First-principles data

Si4O5N2/Si(001) stack, Si atom (bonded to 2 N at 1.80 to 1.88 Å and 2 Si at 2.40 to 2.51 Å; 1.6 Å from the defect's centre; 1.5 Å into the amorphous Si4O5N2 from the interface) at an N vacancy (charge 0; spin moment 1 μB; 1.6 Å into the amorphous Si4O5N2 from the interface) in a stack; HSE06 ΔSCF (remark: atoms' shifts narrowly missed their lab check; one small model of the interface; the mean of any spin-split line; the carrier is trapped on other atoms nearby; the frozen core made Si's shifts 12% too large in test molecules); Si 2p core-level shift relative to the same atom in the defect-free structure: -0.24 eV
Si3N4 on polar-face Al0.25Ga0.75N, Si atom (bonded to 3 N at 1.73 to 1.77 Å and 1 Si at 2.64 Å; 1.3 Å from the defect's centre; 3.3 Å into the amorphous Si3N4 from the interface at the N face (000-1) of Al0.25Ga0.75N) at an N vacancy (charge -1; 4.0 Å into the amorphous Si3N4 from the interface at the N face (000-1) of Al0.25Ga0.75N) in a stack; r2SCAN ΔSCF on HSE06 geometries (remark: atoms' shifts narrowly missed their lab check; one small model of the interface; a bond of the stack has broken; the frozen core made Si's shifts 12% too large in test molecules); Si 2p BE shift (reference: mean peak position inside the amorphous Si3N4, defect absent): -1.63 eV
SiO2 on the (0001) and (000-1) surfaces of 4H-SiC, Si atom (bonded to 3 C at 1.83 to 1.88 Å and 1 N at 1.90 Å; bonded to the added N; 1.0 Å into the 4H-SiC from the interface at the Si face (0001) of 4H-SiC) at a C dangling bond (backed by three Si, a C adatom over a second-layer C) with N in place of the C (charge +2; 0.1 Å into the 4H-SiC from the interface at the Si face (0001) of 4H-SiC) in a stack; PBEsol ΔSCF on HSE06 geometries (remark: atoms' shifts narrowly missed their lab check; one small model of the interface; a final state kept from drawing electrons into an empty level; the frozen core made Si's shifts 12% too large in test molecules); Si 2p core-level shift relative to the mean binding energy inside defect-free 4H-SiC: 1.98 eV; initial-state (IS) core-level shift ΔEIS of Si 2p, with the mean binding energy inside defect-free 4H-SiC taken as zero: 2.05 eV; total minus initial-state Si 2p core-level shift, both referenced to the mean line inside defect-free 4H-SiC: -0.07 eV
4H-SiC, (Si_C + O_i) complex, 4H polytype, charge -2, on the C site with 4 Si at 1.88 to 1.90 Å, atom: Si with 4 Si at 2.13 to 2.16 Å and 1 O at 2.21 Å, part of the defect; HSE06 ΔSCF on r2SCAN geometries (remark: such values missed their lab check; the frozen core may make Si's shifts 10 to 20% too large); Si 2p core-level binding energy shift relative to the average over Si sites in the perfect crystal: -4.00 eV
pseudomorphic Ge on Si(001), Si atom (bonded to 1 H at 1.65 Å, 2 Si at 2.33 Å and 2 Ge at 2.37 to 2.57 Å; bonded to the added H; 1.0 Å into the Si from the interface) at interstitial H (charge -1; 1.9 Å into the Si from the interface) in a stack; PBEsol ΔSCF on HSE06 geometries (remark: atoms' shifts narrowly missed their lab check; one small model of the interface; the frozen core made Si's shifts 12% too large in test molecules); Si 2p BE shift (zero at the mean line inside defect-free Si): -0.35 eV; Si 2p initial-state shift with respect to the average binding energy in the interior of the silicon without the defect: -0.32 eV; ΔBE(Si 2p), final-state term, w.r.t. mean line inside defect-free Si: -0.03 eV
A-type La2O3, (F_O + Si_La) complex, charge 0, on the O site with 4 La at 2.37 to 2.45 Å, atom: Si with 3 O at 1.72 to 1.82 Å, part of the defect; PBEsol ΔSCF on r2SCAN geometries (remark: such values missed their lab check; the frozen core may make Si's shifts 10 to 20% too large); Si 2p XPS chemical shift vs. Si on the La site (q = +1): -1.35 eV
monolayer MoS2 capped with amorphous SiO2, Si atom (bonded to 3 O at 1.59 to 1.60 Å and 1 S at 2.33 Å; 2.6 Å from the defect's centre; 1.4 Å into the amorphous SiO2 from the interface) at an O vacancy (charge +2; 1.8 Å into the amorphous SiO2 from the interface) in a stack; r2SCAN ΔSCF on HSE06+D3(BJ) geometries (remark: atoms' shifts narrowly missed their lab check; one small model of the interface; includes a wider rearrangement of the stack; the frozen core made Si's shifts 12% too large in test molecules); Si 2p BE shift (reference: mean peak position inside the amorphous SiO2, defect absent): 0.53 eV
HfSiO4 in I41/amd, P on Si's site next to Si on Hf's site, charge -1, atom: Si with 3 O at 1.85 to 2.03 Å, part of the defect; r2SCAN ΔSCF (remark: such values missed their lab check; the frozen core may make Si's shifts 10 to 20% too large); ΔBE(Si 2p) vs. defect-free bulk: -1.53 eV; Si 2p initial-state CLS vs. defect-free bulk: -1.62 eV; core-hole screening component of the silicon 2p XPS chemical shift vs. the defect-free crystal: 0.09 eV
Si3N4 on polar-face GaN, Si atom (bonded to 4 N at 1.70 to 1.80 Å; 1.8 Å from the defect's centre; 2.6 Å into the amorphous Si3N4 from the interface at the Ga face (0001) of GaN) at an N dangling bond (backed by two Si) (charge -1; 3.2 Å into the amorphous Si3N4 from the interface at the Ga face (0001) of GaN) in a stack; PBEsol ΔSCF on HSE06 geometries (remark: atoms' shifts narrowly missed their lab check; one small model of the interface; the defect has rebonded away from its first site; the frozen core made Si's shifts 12% too large in test molecules); Si 2p core-level shift relative to the same atom in the defect-free structure: -0.77 eV; ΔEB^initial(Si 2p) vs. the same atom without the defect: -0.77 eV; screening part of the defect-induced Si 2p core-level shift (same atom, with vs. without the defect): 0.00 eV
SiO2/Si(110) stack, Si atom (bonded to 1 B at 2.07 Å and 3 Si at 2.36 to 2.40 Å; bonded to the added B; 0.8 Å into the Si from the interface) at a Si dangling bond (backed by two O and one Si) with B in place of the Si (charge 0; 1.0 Å into the amorphous SiO2 from the interface) in a stack; PBEsol ΔSCF on HSE06 geometries (remark: atoms' shifts narrowly missed their lab check; one small model of the interface; the frozen core made Si's shifts 12% too large in test molecules); Si 2p BE shift (zero at the mean line inside defect-free Si): -0.14 eV; Si 2p initial-state shift with respect to the average binding energy in the interior of the silicon without the defect: -0.35 eV; ΔBE(Si 2p), final-state term, w.r.t. mean line inside defect-free Si: 0.21 eV
HfO2/SiO2/Si(110), Si atom (bonded to 4 O at 1.62 to 1.63 Å; 4.4 Å from the defect's centre; 1.1 Å into the amorphous SiO2 from the Si/SiO2 interface at the channel's lower face) at interstitial H (charge -1; 0.6 Å into the amorphous SiO2 from the SiO2/HfO2 interface nearest the channel's lower face) in a stack; PBEsol ΔSCF on HSE06 geometries (remark: atoms' shifts narrowly missed their lab check; one small model of the interface; the frozen core made Si's shifts 12% too large in test molecules; includes this model's interface dipole); Si 2p BE shift (zero at the mean line inside defect-free Si): 2.90 eV; Si 2p initial-state shift with respect to the average binding energy in the interior of the silicon without the defect: 1.21 eV; ΔBE(Si 2p), final-state term, w.r.t. mean line inside defect-free Si: 1.69 eV
Si2N2O/Si(001) stack, Si atom (bonded to 1 H at 1.47 Å, 1 O at 1.66 Å and 2 N at 1.70 to 1.71 Å; 2.1 Å from the defect's centre; 3.5 Å into the amorphous Si2N2O from the interface) at an N vacancy (charge 0; spin moment 1 μB; 2.7 Å into the amorphous Si2N2O from the interface) in a stack; PBEsol ΔSCF on HSE06 geometries (remark: atoms' shifts narrowly missed their lab check; one small model of the interface; the mean of any spin-split line; atoms move off their sites; the frozen core made Si's shifts 12% too large in test molecules); Si 2p core-level shift relative to the same atom in the defect-free structure: 0.03 eV
Al2O3/Si(001) stack, Si atom (bonded to 1 O at 1.81 Å and 2 Si at 2.33 Å; 0.0 Å from the defect's centre; 0.6 Å into the Si from the interface) at a Si dangling bond (backed by two Si and one O) (charge -1; 0.6 Å into the Si from the interface) in a stack; HSE06 ΔSCF (remark: atoms' shifts narrowly missed their lab check; one small model of the interface; the frozen core made Si's shifts 12% too large in test molecules); Si 2p core-level shift relative to the same atom in the defect-free structure: -0.98 eV
all-amorphous Hf0.5Zr0.5O2-on-SiO2 stack, Si atom (bonded to 4 O at 1.57 to 1.73 Å; 2.1 Å from the defect's centre; 1.6 Å into the amorphous SiO2 from the interface) at an O vacancy (charge +2; 3.1 Å into the amorphous SiO2 from the interface) in a stack; r2SCAN ΔSCF on HSE06 geometries (remark: atoms' shifts narrowly missed their lab check; one small model of the interface; includes a wider rearrangement of the stack; the frozen core made Si's shifts 12% too large in test molecules); Si 2p BE shift (reference: mean peak position inside the amorphous SiO2, defect absent): 0.70 eV
HfO2/Si(001) stack, Si atom (bonded to 1 Cl at 2.14 Å and 3 Si at 2.31 to 2.41 Å; bonded to the added Cl; 1.0 Å into the Si from the interface) at a Si dangling bond (backed by three Si) with added Cl (charge 0; at the interface) in a stack; r2SCAN ΔSCF on HSE06 geometries (remark: atoms' shifts narrowly missed their lab check; one small model of the interface; the frozen core made Si's shifts 12% too large in test molecules); Si 2p BE shift (zero at the mean line inside defect-free Si): 0.70 eV